Relaxed structures from a DFT study of interstitial Pt in HfZrO4 (P-1)

They can include metastable forms and reference structures, such as a clean host or a free molecule. Learned potentials proposed many of the starting structures, and made any amorphous part.

A periodic cell (Hf12O48PtZr12), relaxed in r2SCAN with forces of up to 0.15 eV/Å left:
73
Lattice="-6.0065 5.1987 -5.2178 -6.0416 -5.2094 -5.2139 -3.3502 0.0228 10.493" pbc="T T T"
O -8.49 -0.807 -7.009
Zr -10.246 0.201 -6.704
Hf -7.397 -2.397 -6.335
Hf -7.358 2.767 -6.311
O -9.1 1.747 -6.002
O -10.979 -1.272 -5.319
O -6.264 1.214 -5.159
O -6.292 -3.942 -5.111
O -11.405 1.26 -5.06
O -8.164 -1.747 -4.471
O -7.905 3.172 -4.275
Hf -9.828 2.241 -4.045
Zr -12.095 -0.255 -3.673
Zr -6.942 -0.279 -3.734
Zr -6.775 4.976 -3.655
O -8.716 0.723 -3.428
O -10.52 -1.421 -2.711
O -5.362 -1.376 -2.732
O -5.282 3.824 -2.705
O -5.889 1.356 -2.57
O -5.816 -3.87 -2.458
O -10.983 1.252 -2.442
O -12.81 -0.898 -1.759
O -7.651 -0.921 -1.788
O -2.534 -0.904 -1.822
O -7.658 4.359 -1.807
Zr -4.287 0.276 -1.61
Zr -14.533 0.214 -1.474
Zr -9.391 0.159 -1.48
Hf -6.519 2.801 -1.109
Hf -6.493 -2.411 -1.05
O -3.18 1.93 -1
O -8.262 1.755 -0.843
O -8.19 -3.491 -0.742
O -10.052 -1.301 -0.084
O -4.871 -1.296 -0.113
O -5.574 1.346 0.047
O -10.53 1.264 0.151
O -7.226 -1.739 0.819
Pt -3.32 -0.247 0.794
O -7.27 3.478 0.792
O -12.373 -1.758 0.855
Hf -3.878 2.395 1
Hf -8.954 -2.818 1.129
Hf -8.958 2.387 1.104
Zr -11.191 -0.222 1.547
Zr -6.044 -0.202 1.562
O -7.797 -4.325 1.84
O -12.927 0.859 1.829
O -7.786 0.879 1.809
O -2.42 1.135 1.922
O -9.592 -1.361 2.525
O -9.571 3.843 2.536
O -4.547 -1.515 2.61
O -10.116 -3.855 2.768
O -4.947 1.324 2.77
O -10.094 1.366 2.751
O -6.786 -0.875 3.468
Zr -8.505 0.21 3.73
Zr -3.372 0.233 3.761
Hf -5.613 -2.424 4.184
Hf -5.592 2.805 4.161
O -7.336 -3.47 4.447
O -7.313 1.747 4.427
O -9.156 -1.295 5.149
O -9.12 3.93 5.145
O -4.032 -1.266 5.154
O -4.481 1.283 5.37
O -6.346 -1.754 6.07
Hf -8.065 -2.804 6.346
Hf -8.07 2.384 6.314
Zr -5.145 -0.23 6.772
O -6.899 0.857 6.993

A periodic cell (Hf12O48PtZr12, charge -1, atomic moments summing to 0.9 μB), relaxed in r2SCAN with forces of up to 0.18 eV/Å left:
73
Lattice="-6.0065 5.1987 -5.2178 -6.0416 -5.2094 -5.2139 -3.3502 0.0228 10.493" pbc="T T T"
O -8.546 -0.863 -6.954
Zr -10.275 0.22 -6.671
Hf -7.411 -2.417 -6.265
Hf -7.363 2.838 -6.26
O -9.097 1.762 -5.995
O -10.94 -1.269 -5.282
O -6.318 -3.918 -5.053
O -6.319 1.259 -5.075
O -11.406 1.3 -5.047
O -8.14 -1.737 -4.363
O -8.116 3.46 -4.354
Hf -9.856 -2.79 -4.086
Hf -4.72 -2.838 -4.078
Hf -9.842 2.413 -4.076
Zr -6.95 -0.22 -3.668
Zr -12.064 -0.172 -3.641
O -8.666 0.898 -3.387
O -10.477 -1.269 -2.688
O -5.345 -1.339 -2.692
O -5.336 3.832 -2.676
O -5.864 1.358 -2.456
O -5.854 -3.844 -2.446
O -10.947 1.423 -2.423
O -7.67 -0.867 -1.78
O -2.52 -0.842 -1.725
O -12.737 -0.742 -1.706
O -7.639 4.332 -1.717
Zr -4.274 0.236 -1.47
Zr -9.386 0.263 -1.458
Zr -14.522 0.26 -1.402
Hf -6.49 -2.364 -1.063
Hf -11.632 -2.281 -1.049
Hf -6.473 2.82 -1.02
O -8.167 -3.46 -0.756
O -3.081 1.752 -0.757
O -8.167 1.738 -0.722
O -4.904 -1.269 -0.064
O -10.058 -1.242 -0.071
O -10.5 1.279 0.185
O -5.397 1.28 0.155
O -7.252 -1.659 0.742
O -12.372 -1.758 0.876
O -7.175 3.454 0.922
Hf -8.904 -2.774 1.153
Hf -8.928 2.409 1.188
Zr -11.226 -0.198 1.556
Zr -6.061 -0.227 1.585
Zr -0.93 -0.204 1.58
O -2.633 0.887 1.838
O -7.77 -4.266 1.893
O -12.974 0.806 1.887
O -7.805 0.833 1.869
O -9.685 -1.339 2.528
O -4.463 -1.303 2.551
O -9.546 3.864 2.62
O -4.855 1.504 2.717
O -10.082 -3.828 2.84
O -10.166 1.391 2.776
O -7.06 -1.307 3.233
Zr -8.686 0.168 3.711
Zr -3.386 0.23 3.781
Hf -5.592 -2.335 4.282
O -7.588 2.102 4.312
Pt -6.304 0.356 4.492
O -7.296 -3.503 4.59
O -9.194 -1.295 5.188
O -3.878 -1.333 5.235
O -9.18 3.997 5.236
O -4.331 1.322 5.458
O -6.269 -1.895 6.273
Hf -8.086 2.432 6.374
Zr -5.139 -0.216 6.833
O -6.88 0.954 7.146

A periodic cell (Hf12O48PtZr12, charge -2), relaxed in r2SCAN with forces of up to 0.22 eV/Å left:
73
Lattice="-6.0065 5.1987 -5.2178 -6.0416 -5.2094 -5.2139 -3.3502 0.0228 10.493" pbc="T T T"
O -8.932 -1.61 -7.482
Zr -10.346 0.098 -6.79
Hf -7.3 2.916 -6.313
Hf -7.397 -2.293 -6.25
O -9.331 2.103 -6.178
Pt -7.996 0.389 -6.005
O -10.909 -1.339 -5.311
O -6.222 -3.921 -5.093
O -11.386 1.25 -5.076
O -5.992 1.341 -4.967
O -8.064 3.446 -4.405
O -8.009 -1.906 -4.231
Hf -9.796 -2.849 -4.073
Hf -9.807 2.407 -4.126
Zr -12.028 -0.219 -3.683
Zr -6.844 -0.231 -3.678
O -8.587 0.94 -3.348
O -5.416 3.855 -2.752
O -5.258 -1.367 -2.651
O -10.419 -1.332 -2.702
O -5.868 -3.846 -2.496
O -10.929 1.35 -2.453
O -5.743 1.347 -2.4
O -12.775 -0.887 -1.843
O -2.403 -0.762 -1.77
O -7.589 -0.857 -1.739
O -7.607 4.324 -1.745
Zr -9.339 0.227 -1.463
Zr -14.475 0.282 -1.463
Zr -4.196 0.236 -1.447
Hf -11.56 -2.339 -1.089
Hf -6.443 2.791 -1.059
Hf -6.417 -2.375 -1.048
O -8.151 -3.451 -0.775
O -2.974 1.64 -0.651
O -8.14 1.727 -0.746
O -9.956 -1.285 -0.073
O -4.902 -1.226 -0.03
O -10.456 1.272 0.167
O -5.357 1.287 0.18
O -12.346 -1.543 0.613
O -7.179 3.485 0.826
O -7.183 -1.733 0.854
Hf -8.914 -2.778 1.139
Hf -8.884 2.414 1.129
Zr -0.897 -0.192 1.491
Zr -6.012 -0.208 1.591
Zr -11.15 -0.243 1.671
O -7.723 -4.28 1.83
O -2.642 0.805 1.849
O -12.871 0.845 1.879
O -7.692 0.901 1.862
O -4.407 -1.369 2.545
O -9.502 3.952 2.519
O -9.512 -1.31 2.552
O -9.896 1.532 2.726
O -10.016 -3.772 2.784
O -4.88 1.362 2.768
O -6.711 -0.881 3.507
Zr -8.468 0.244 3.823
Zr -3.302 0.229 3.765
Hf -5.537 -2.391 4.207
O -7.222 -3.479 4.505
O -7.16 1.739 4.485
O -9.092 3.994 5.141
O -8.941 -1.325 5.247
O -3.965 -1.264 5.151
O -4.43 1.311 5.384
O -6.24 -1.752 6.139
Hf -8.011 -2.794 6.402
Hf -7.838 2.486 6.423
Zr -5.084 -0.168 6.791
O -6.792 0.92 7.113

A periodic cell (Hf12O48PtZr12, charge -1, atomic moments summing to 0.9 μB), relaxed in r2SCAN with forces of up to 0.22 eV/Å left:
73
Lattice="-6.0065 5.1987 -5.2178 -6.0416 -5.2094 -5.2139 -3.3502 0.0228 10.493" pbc="T T T"
O -8.564 -0.927 -7.05
Zr -10.274 0.18 -6.731
Hf -7.427 -2.417 -6.308
Hf -7.369 2.808 -6.346
O -9.121 1.76 -6.079
O -10.932 -1.292 -5.326
O -6.415 1.356 -5.174
O -6.271 -3.947 -5.083
O -11.399 1.276 -5.09
O -8.166 -1.732 -4.399
O -8.133 3.482 -4.439
Hf -9.843 -2.829 -4.091
Hf -9.825 2.397 -4.139
Zr -12.064 -0.213 -3.7
Zr -6.903 -0.21 -3.725
O -8.657 0.886 -3.44
O -5.433 -1.486 -2.656
O -10.478 -1.348 -2.71
O -5.35 3.791 -2.736
O -5.854 -3.923 -2.467
O -5.827 1.318 -2.491
O -10.961 1.383 -2.483
O -7.657 -0.869 -1.782
O -12.714 -0.774 -1.765
O -2.491 -0.819 -1.811
O -7.63 4.318 -1.774
Zr -9.362 0.221 -1.521
Zr -4.231 0.245 -1.524
Zr -14.462 0.228 -1.436
Hf -6.478 -2.403 -1.069
Hf -6.455 2.802 -1.083
O -8.193 -3.456 -0.792
O -8.181 1.755 -0.805
O -3.037 1.676 -0.683
O -10.014 -1.275 -0.103
O -4.895 -1.262 -0.097
O -10.467 1.243 0.098
O -5.385 1.287 0.121
O -12.385 -1.67 0.751
O -7.212 -1.733 0.813
O -7.199 3.455 0.835
Hf -8.922 -2.776 1.109
Hf -8.934 2.38 1.101
Zr -11.165 -0.232 1.52
Zr -6.018 -0.22 1.528
Zr -0.903 -0.245 1.517
O -7.785 -4.327 1.801
O -12.949 0.773 1.826
O -7.769 0.861 1.782
O -2.62 0.885 1.839
O -9.6 -1.341 2.496
O -4.426 -1.341 2.516
O -9.48 3.849 2.561
O -10.101 1.376 2.713
O -9.998 -3.831 2.81
O -4.946 1.356 2.751
O -6.761 -0.914 3.401
Zr -3.341 0.236 3.728
Zr -8.501 0.258 3.717
Hf -5.569 2.855 4.136
Hf -5.553 -2.392 4.177
O -7.375 1.94 4.276
O -7.308 -3.409 4.464
O -9.313 -1.275 5.091
O -3.967 -1.243 5.134
O -9.148 3.963 5.15
O -4.448 1.334 5.364
Pt -7.339 -0.316 6.054
O -6.047 -2.059 6.24
Hf -8.05 2.374 6.27
Hf -8.048 -2.889 6.39
Zr -4.958 -0.131 6.841
O -6.583 1.338 7.317

A periodic cell (Hf24O96PtZr24, charge +4), relaxed in r2SCAN:
145
Lattice="4.2063 -10.4216 -5.2528 -4.2767 -10.3946 5.2606 -6.9153 -0.0147 -10.4522" pbc="T T T"
Zr -3.582 -10.646 -14.166
O -2.509 -9.079 -12.973
O -4.333 -6.128 -12.266
O -4.313 -11.32 -12.212
Zr -0.911 -10.202 -12.008
Hf -3.138 -12.861 -11.599
Hf -3.171 -7.634 -11.554
O -4.934 -13.902 -11.311
O -4.849 -8.717 -11.242
O -6.738 -16.934 -10.564
O -1.632 -11.694 -10.558
O -6.685 -6.518 -10.561
O -6.639 -1.298 -10.57
O -6.774 -11.715 -10.545
O -2.03 -9.133 -10.355
O -3.953 -17.339 -9.679
Hf -5.897 -13.297 -9.61
O -3.956 -12.176 -9.65
O -3.884 -6.979 -9.644
Hf -5.663 -18.454 -9.38
Hf -5.59 -8.054 -9.359
Hf -0.447 -8.016 -9.385
Hf -5.592 -2.84 -9.373
Zr -2.704 -15.907 -8.998
Zr -7.952 -10.591 -8.98
Zr -7.927 -15.882 -8.923
Zr -2.617 -10.522 -8.945
Zr -7.801 -5.467 -8.936
Zr -2.706 -5.449 -8.931
O -4.524 -14.734 -8.723
O 0.715 -9.523 -8.673
O -4.423 -4.352 -8.656
O -4.395 -9.569 -8.617
O -1.109 -6.571 -7.965
O -6.282 -16.987 -7.938
O -1.057 -11.728 -7.898
O -6.238 -6.613 -7.938
O -6.22 -1.388 -7.935
O -6.838 -14.317 -7.779
O -2.094 -14.007 -7.833
Pt -3.947 -13.023 -7.839
O -5.801 -12.038 -7.844
O -6.728 -9.13 -7.731
O -1.613 -9.058 -7.74
O -6.737 -3.877 -7.734
O -3.5 -16.477 -7.061
O -8.38 -11.298 -7.074
O -3.371 -11.311 -6.954
O 1.749 -11.265 -7.017
O -8.55 -6.109 -7.016
O -3.411 -6.092 -7.014
Zr 0.033 -10.163 -6.755
Zr -5.278 -15.523 -6.733
Zr -5.19 -10.138 -6.68
Zr -5.136 -4.995 -6.739
Hf -2.305 -17.991 -6.318
Hf -7.386 -12.876 -6.258
Hf -7.388 -7.613 -6.315
Hf -2.231 -7.592 -6.297
Hf -1.997 -12.748 -6.067
O -4.01 -19.067 -6.034
O -9.111 -13.892 -6.014
O -3.938 -13.869 -6.028
O 1.14 -13.837 -6.036
O -9.084 -8.71 -6.025
O -3.941 -8.707 -5.998
O 1.165 -8.643 -6.047
O -3.967 -3.454 -6.019
O -5.865 -16.912 -5.323
O -0.718 -16.898 -5.333
O -5.8 -11.68 -5.292
O -5.809 -6.507 -5.327
O -0.687 -6.471 -5.335
O -0.563 -11.62 -5.24
O -6.263 -14.351 -5.12
O -1.12 -14.33 -5.132
O -6.293 -9.117 -5.098
O -1.156 -9.111 -5.114
O -6.301 -3.944 -5.133
O -1.185 -3.932 -5.116
O -3.045 -17.328 -4.436
O -8.134 -12.171 -4.405
O 2.194 -12.194 -4.384
O -2.96 -12.143 -4.366
O 2.133 -6.993 -4.439
O -3.017 -6.913 -4.4
O -2.99 -1.732 -4.411
Hf -4.715 -2.748 -4.167
Hf -4.756 -13.184 -4.079
Hf 0.488 -13.224 -4.078
Hf -4.714 -8.011 -4.11
Hf 0.411 -8.016 -4.142
Zr -1.86 -15.826 -3.693
Zr -6.964 -10.629 -3.686
Zr -1.82 -5.406 -3.718
Zr -1.794 -10.556 -3.643
O 1.571 -14.801 -3.466
O -3.581 -14.725 -3.465
O 1.581 -9.558 -3.437
O -8.69 -9.532 -3.411
O -3.551 -9.515 -3.409
O -3.721 -4.325 -3.35
O -0.27 -16.982 -2.735
O -0.236 -11.77 -2.684
O -5.364 -11.747 -2.691
O -0.263 -6.557 -2.739
O -5.373 -6.494 -2.693
O -0.742 -14.26 -2.542
O -5.881 -14.236 -2.49
O -5.863 -9.011 -2.487
O -0.709 -9.049 -2.491
O -0.746 -3.847 -2.507
O -2.56 -16.472 -1.788
O -7.677 -11.272 -1.769
O -2.549 -11.228 -1.759
O -2.491 -6.041 -1.736
Zr 0.816 -15.473 -1.583
Zr -4.313 -15.399 -1.511
Zr -4.3 -10.156 -1.489
Zr 0.881 -10.205 -1.532
Zr 0.855 -4.995 -1.531
Zr -4.148 -5.033 -1.445
Hf -1.39 -18.014 -1.084
Hf -6.509 -12.784 -1.052
Hf -1.467 -12.806 -1.148
Hf -1.335 -7.614 -1.061
Hf -1.317 -2.388 -1.08
O -3.173 -13.837 -0.842
O -3.087 -8.639 -0.804
O -4.946 -11.669 -0.075
O -0.416 -14.41 0.014
O -0.292 -19.559 0.109
O -5.415 -9.106 0.136
O -0.261 -9.132 0.107
O -0.239 -3.94 0.102
O -2.119 -12.194 0.811
O -2.098 -6.97 0.831
Hf -3.868 -13.221 1.107
Hf -3.85 -7.995 1.088
Zr -6.04 -10.614 1.558
O -2.729 -14.766 1.79
O -2.695 -9.569 1.763
O -4.44 -11.762 2.534
O -4.923 -9.052 2.766
Zr -3.366 -10.204 3.745

A periodic cell (Hf24O96PtZr24, charge +2), relaxed in r2SCAN:
145
Lattice="4.2063 -10.4216 -5.2528 -4.2767 -10.3946 5.2606 -6.9153 -0.0147 -10.4522" pbc="T T T"
Zr -3.613 -10.666 -14.175
O -2.515 -9.067 -12.981
O -4.293 -6.09 -12.274
O -4.32 -11.321 -12.247
Zr -0.913 -10.197 -11.998
Hf -3.101 -12.783 -11.551
Hf -3.151 -7.612 -11.557
O -4.908 -13.882 -11.316
O -4.866 -8.675 -11.262
O -1.573 -11.687 -10.578
O -6.672 -1.294 -10.557
Pt -4.403 -15.63 -10.455
O -6.722 -11.702 -10.549
O -6.696 -6.487 -10.543
O -2.061 -9.146 -10.363
O -3.923 -12.178 -9.666
O -3.893 -6.955 -9.654
O -3.894 -17.377 -9.596
Hf -5.703 -18.474 -9.36
Hf -5.692 -13.157 -9.366
Hf -0.502 -8.056 -9.383
Hf -5.606 -8.026 -9.361
Hf -5.582 -2.829 -9.363
Zr -7.894 -15.856 -8.949
Zr -7.867 -10.626 -8.918
Zr -2.716 -10.65 -8.948
Zr -7.827 -5.406 -8.932
Zr -2.698 -5.439 -8.944
Zr -2.426 -15.817 -8.779
O -4.348 -14.707 -8.673
O -4.447 -9.553 -8.664
O 0.686 -9.553 -8.68
O -4.44 -4.352 -8.647
O -6.259 -16.965 -7.983
O -1.133 -11.789 -7.964
O -1.121 -6.583 -7.974
O -6.271 -11.765 -7.949
O -6.297 -6.573 -7.906
O -6.218 -1.374 -7.938
O -6.712 -14.263 -7.754
O -1.563 -14.279 -7.678
O -6.739 -9.07 -7.71
O -1.625 -9.078 -7.741
O -6.75 -3.871 -7.676
O -3.387 -16.483 -7.012
O -8.563 -11.283 -6.995
O -3.433 -11.304 -7.03
O 1.703 -11.294 -7.042
O -8.663 -6.129 -6.987
O -3.416 -6.095 -7.018
Zr -0.044 -10.214 -6.766
Zr -5.182 -15.429 -6.728
Zr -5.142 -10.21 -6.742
Zr -5.115 -4.98 -6.711
Hf -2.273 -18.047 -6.299
Hf -7.403 -12.81 -6.298
Hf -2.269 -12.808 -6.301
Hf -7.318 -7.678 -6.294
Hf -2.236 -7.609 -6.32
O -3.991 -13.891 -6.061
O -4.009 -19.084 -6.03
O -9.116 -13.881 -6.005
O -9.086 -8.658 -5.993
O -3.962 -8.684 -6.033
O 1.126 -8.696 -6.041
O -3.914 -3.457 -6.037
O -0.674 -6.494 -5.351
O -5.846 -16.897 -5.342
O -0.722 -16.901 -5.339
O -5.833 -11.696 -5.335
O -0.696 -11.699 -5.34
O -5.769 -6.497 -5.279
O -6.314 -14.348 -5.117
O -1.165 -14.34 -5.121
O -6.288 -9.133 -5.111
O -1.176 -9.149 -5.117
O -1.143 -3.932 -5.117
O -6.158 -3.894 -5.048
O -3.059 -17.386 -4.422
O -8.144 -12.161 -4.397
O -3.02 -12.168 -4.418
O 2.122 -12.157 -4.431
O -2.974 -6.964 -4.407
O 2.097 -6.969 -4.431
O -2.944 -1.73 -4.428
Hf 0.385 -13.195 -4.162
Hf -4.758 -13.219 -4.141
Hf -4.676 -8.049 -4.135
Hf 0.39 -8.039 -4.134
Hf -4.629 -2.789 -4.119
Zr -1.928 -15.838 -3.777
Zr -6.96 -10.633 -3.687
Zr -1.819 -10.638 -3.704
Zr -1.787 -5.434 -3.709
O -3.626 -14.76 -3.455
O 1.5 -14.758 -3.448
O -3.549 -9.558 -3.426
O -8.69 -9.516 -3.413
O 1.579 -9.549 -3.433
O -3.529 -4.355 -3.412
O -0.325 -16.963 -2.783
O -5.368 -11.761 -2.719
O -0.229 -11.763 -2.715
O -5.229 -6.61 -2.653
O -0.207 -6.571 -2.723
O -0.865 -14.21 -2.555
O -0.754 -19.452 -2.497
O -5.886 -14.249 -2.485
O -5.865 -9.057 -2.493
O -0.726 -9.059 -2.489
O -0.696 -3.843 -2.494
O -2.565 -16.465 -1.796
O -7.672 -11.271 -1.774
O -2.545 -11.262 -1.782
O -2.468 -6.06 -1.752
Zr 0.538 -15.425 -1.683
Zr -4.307 -15.387 -1.499
Zr -4.275 -10.182 -1.503
Zr 0.866 -10.187 -1.52
Zr 0.88 -4.987 -1.525
Zr -4.166 -4.981 -1.431
Hf -1.465 -18.032 -1.089
Hf -6.483 -12.781 -1.073
Hf -1.419 -12.771 -1.073
Hf -1.335 -7.601 -1.067
Hf -1.316 -2.37 -1.086
O -3.121 -13.856 -0.801
O -3.074 -8.652 -0.79
O -3.036 -3.434 -0.786
O 0.063 -16.926 -0.16
O -4.918 -11.672 -0.09
O -0.314 -19.555 0.118
O -0.325 -14.323 0.071
O -5.397 -9.12 0.133
O -0.261 -9.125 0.128
O -0.249 -3.923 0.134
O -2.132 -12.136 0.825
O -2.103 -6.929 0.853
Hf -3.858 -13.212 1.113
Hf -3.824 -8.012 1.093
Zr -6.05 -10.606 1.558
O -2.677 -14.725 1.811
O -2.66 -9.515 1.824
O -4.469 -11.743 2.533
Zr -3.378 -10.17 3.741

A periodic cell (Hf24O96PtZr24), relaxed in r2SCAN:
145
Lattice="4.2063 -10.4216 -5.2528 -4.2767 -10.3946 5.2606 -6.9153 -0.0147 -10.4522" pbc="T T T"
Zr -3.607 -10.679 -14.162
O -2.541 -9.071 -12.968
O -4.322 -6.101 -12.256
O -4.336 -11.327 -12.246
Zr -0.934 -10.237 -11.997
Hf -3.146 -7.61 -11.551
Hf -3.159 -12.843 -11.541
O -4.869 -8.688 -11.272
O -4.869 -13.928 -11.246
O -6.796 -16.924 -10.572
O -6.717 -11.716 -10.561
O -1.583 -11.714 -10.589
O -6.702 -6.508 -10.566
O -6.673 -1.305 -10.549
O -2.059 -9.158 -10.361
O -4.167 -17.11 -9.782
O -3.89 -6.973 -9.651
O -3.902 -12.176 -9.649
Hf -5.802 -18.442 -9.404
Hf -5.618 -13.261 -9.353
Hf -0.492 -8.052 -9.374
Hf -5.615 -8.043 -9.373
Hf -5.618 -2.865 -9.36
Zr -2.707 -10.651 -8.952
Zr -7.886 -15.845 -8.917
Zr -2.664 -15.819 -8.851
Zr -7.84 -10.65 -8.922
Zr -2.697 -5.455 -8.944
Zr -7.838 -5.448 -8.939
O -4.445 -9.559 -8.676
O 0.69 -9.558 -8.671
O -4.446 -4.379 -8.668
O -4.425 -14.724 -8.594
O -6.257 -11.787 -7.955
O -1.114 -11.771 -7.973
O -6.252 -6.581 -7.956
O -1.113 -6.576 -7.963
O -6.303 -16.979 -7.939
O -6.254 -1.421 -7.923
O -6.771 -14.279 -7.719
O -1.601 -14.24 -7.726
O -6.759 -9.058 -7.739
O -1.615 -9.065 -7.742
O -6.745 -3.893 -7.707
O -8.576 -6.124 -7.057
O -8.548 -11.292 -6.978
O -3.403 -11.279 -7.019
O 1.706 -11.29 -7.037
O -3.413 -6.089 -7.021
O -3.321 -16.283 -6.813
Zr -5.146 -10.222 -6.765
Zr -0.038 -10.208 -6.76
Zr -5.161 -15.39 -6.706
Zr -5.142 -4.998 -6.736
Hf -7.406 -12.848 -6.32
Hf -2.264 -12.804 -6.309
Hf -7.383 -7.592 -6.343
Hf -2.241 -7.603 -6.319
Hf -2.27 -17.948 -6.208
O 1.134 -8.672 -6.059
O -3.993 -19.107 -5.987
O -9.142 -13.89 -6.021
O -4.014 -13.811 -6.021
O -9.109 -8.662 -5.995
O -3.952 -8.668 -6.045
O -3.945 -3.468 -6.04
O -5.834 -6.5 -5.352
O -5.837 -16.916 -5.323
O -0.681 -16.876 -5.279
O -5.839 -11.758 -5.347
O -0.698 -11.692 -5.342
O -0.673 -6.487 -5.346
O -6.204 -9.268 -5.197
O -6.307 -14.371 -5.103
O -1.18 -14.329 -5.108
O -1.171 -9.14 -5.116
O -6.247 -3.944 -5.09
O -1.142 -3.926 -5.123
O -8.128 -12.275 -4.39
O 2.119 -12.163 -4.422
O -3.016 -12.148 -4.399
O 2.127 -6.977 -4.427
O -2.997 -6.934 -4.424
O -2.976 -1.732 -4.432
O -3.026 -17.382 -4.34
Hf -4.719 -7.995 -4.16
Hf -4.734 -13.234 -4.128
Hf 0.393 -13.226 -4.147
Hf 0.405 -8.038 -4.145
Hf -4.682 -2.817 -4.128
Zr -6.981 -10.752 -3.755
Zr -1.832 -15.825 -3.684
Zr -1.832 -10.627 -3.702
Zr -1.798 -5.424 -3.706
O -8.915 -9.818 -3.539
O -3.575 -14.748 -3.426
O 1.552 -14.75 -3.439
O 1.572 -9.56 -3.444
O -3.572 -9.523 -3.41
Pt -7.47 -8.031 -3.372
O -3.5 -4.302 -3.411
O -0.26 -16.979 -2.709
O -5.376 -11.769 -2.724
O -0.253 -11.773 -2.727
O -0.216 -6.575 -2.738
O -5.162 -6.495 -2.653
O -0.755 -19.467 -2.495
O -5.884 -14.257 -2.479
O -0.741 -14.264 -2.485
O -5.912 -9.051 -2.46
O -0.729 -9.061 -2.498
O -0.703 -3.841 -2.503
O -2.564 -16.464 -1.764
O -7.674 -11.278 -1.788
O -2.549 -11.273 -1.768
O -2.476 -6.047 -1.76
Zr -4.302 -15.385 -1.496
Zr 0.839 -15.407 -1.521
Zr -4.269 -10.179 -1.503
Zr 0.856 -10.201 -1.521
Zr -4.23 -4.979 -1.481
Zr 0.86 -4.997 -1.529
Hf -1.433 -18.008 -1.1
Hf -6.505 -12.792 -1.061
Hf -1.375 -12.799 -1.073
Hf -1.356 -7.6 -1.084
Hf -1.335 -2.384 -1.081
O -3.1 -13.861 -0.795
O -3.081 -8.664 -0.789
O -3.048 -3.437 -0.785
O -4.931 -11.673 -0.096
O -0.366 -19.559 0.1
O -0.281 -14.346 0.121
O -5.386 -9.115 0.148
O -0.269 -9.143 0.112
O -0.261 -3.934 0.114
O -2.121 -12.155 0.831
O -2.102 -6.96 0.818
Hf -3.852 -13.213 1.108
Hf -3.82 -8.018 1.127
Zr -6.061 -10.616 1.555
O -2.692 -14.738 1.806
O -2.653 -9.539 1.826
O -4.47 -11.75 2.528
Zr -3.369 -10.188 3.743
